Computed values

## TiCo4Ge3 [I4/mmm]
rMS-RPBEl results
density of states within about 0.2 eV of the Fermi level: 0.270 states/eV per atom
spin polarisation near the Fermi level: 73.94 %
largest spin moment on one atom: 0.993 μB